At the hybrid DFT (HSE06) level, a substitutional Mg impurity at the Hf site (Mg_Hf) in triclinic ordered Hf0.5Zr0.5O2 [P-1, no. 2] (an ordered alloy) (remark: this charge state isn't settled) shows a dNN(Mg–O) at q = +2 of 1.99 Å, a distance of the Mg atom from the lattice site, charge +2 of 0.35 Å, a dNN(Mg–O) at q = +1 of 2.03 Å, a distance of the Mg atom from the lattice site, charge +1 of 0.44 Å, a dNN(Mg–O) at q = 0 of 2.04 Å and a distance of the Mg atom from the lattice site, charge 0 of 0.24 Å.